Simulation summary

clean C54-TiSi₂(001), surface Ti atom (bonded to H and 8 Si, and to C and Al of the adsorbate; level with the adsorbate-free surface's top heavy atom) beside reacted AlHMe2 (split into C2H6Al (on Si and Ti) and H (on Si and Ti)), adsorption density 0.64 nm⁻² / r2SCAN+rVV10 (remark: the thin slab distorts; the surface is metastable, as it has a lower form; other products may be lower) / d_Ti-H: 2.19 Å / smallest bond length d(Ti–Si): 2.53 Å / longest Ti–Si bond: 2.96 Å / surface–adsorbate Ti–C bond length: 2.72 Å / surface–adsorbate Ti–Al bond length: 2.97 Å